DFT results

## Mg<sub>2</sub>O<sub>3</sub>Zn (Immm)
PBEsol results
static dielectric constant κ: 14

## Ir<sub>2</sub>MgMo (P4/mmm)
LDA results
average DOS within approximately ±0.2 eV of the Fermi level: 0.567 states/eV per atom
average Fermi velocity: 5.962 10⁵ m/s

## Mg<sub>6</sub>SrY (P4/mmm)
PBEsol results
average DOS within approximately ±0.2 eV of the Fermi level: 0.848 states/eV per atom

## chalcopyrite AgGaS2 (I-42d), -4.5% biaxial strain in the (001) plane
PBEsol results
remark: doubtful
static dielectric constant κ: 10
experiment: unstrained AgGaS2 (chalcopyrite, I-42d): static permittivity = 8.37

## CN<sub>2</sub>Nb<sub>3</sub>W (Imm2)
HSE06 results
E<sub>form</sub>: -0.7 eV/atom

## ordered LiMg<sub>0.5</sub>Cd<sub>0.5</sub>Sb (P-4m2)
PBEsol results
bulk modulus K: 41 GPa

## AsGa<sub>6</sub>N<sub>5</sub> (P31m)
PBEsol results
bulk modulus K: 155 GPa

## MgSe (Cmc21)
MACE-MPA-0 (machine-learned potential) results
V/N: 27 Å³ per atom

## Au<sub>2</sub>HfIn (P4/mmm)
r²SCAN+SOC results
calculated band-gap energy: 0.0 eV

## Ni<sub>2</sub>PbPt (I-4m2), on the lattice of PtNi2Ga
r²SCAN+rVV10 results
magnetization M: 0.0 μB per atom

## LaTaN2O (Pmc21)
r2SCAN results
m<sub>e</sub>*: 0.57 mₑ

## ordered In<sub>0.8</sub>Ga<sub>0.2</sub>P<sub>0.4</sub>Sb<sub>0.6</sub> (R3m)
vdW-DF-cx results
V/N: 31 Å³ per atom